Simulation summary

r2SCAN run on orthorhombic intermetallic MnNiPt₃ in #63 finished: Ni quadrupolar coupling constant CQ (absolute value) = 23.8 MHz, highest ν_NQR(Ni) = 11.9 MHz
r2SCAN run on Zn3Al12Ge in P4/mmm finished: modulus of rigidity (G) = 28.0 GPa, E = 75.9 GPa, ν = 0.36, mass per unit volume = 3.88 g/cm^3, bulk modulus B = 87.3 GPa, universal anisotropy index A^U = 0.14